DFT results

L12 YPd3 (Pm-3m)
functional: r2SCAN+D3
cell length a: 4.069 Å
measured: a = 4.076 Å (ordered Cu3Au type)

α-pentatantalum trisilicide (I4/mcm)
functional: DFT (PBE)
cell length a: 6.557 Å
c-axis length: 11.928 Å
measured: a = 9.88 Å (T1, tetragonal)